PET-OMat-S (machine-learned potential) gives TaVRh2 (P4/mmm) (remark: without LO-TO splitting) a highest-frequency Γ mode without LO–TO splitting of 255 cm-1.
r²SCAN predicts that Sc3AlN4 (I4/mmm) (-0.5% biaxial strain in the (001) plane) (remark: without LO-TO splitting) has a highest-frequency Γ mode without LO–TO splitting of 604 cm-1.